compound  system  theory  remark  stable charge across the gap of amorphous InGaZn4O7 [e]
defect complex V_O + 2 F near the heterointerface of an amorphous HfO2 film on amorphous InGaZn4O7  6.7 Å into the amorphous InGaZn4O7 from interface 1  DFT-r2SCAN  one site in one model; shallow levels aren't counted; a nearby site is lower; a lower state of another sort isn't counted  0.00
O-vacancy defect near the interface of an amorphous Al2O3 film on amorphous InGaZn4O7  1.3 Å into the amorphous Al2O3 from interface 2, at a site bonded to 2 Al + 1 In  DFT-HSE06  one site in one model; shallow levels aren't counted; includes a wider rearrangement of the stack; a lower structure may be missing  2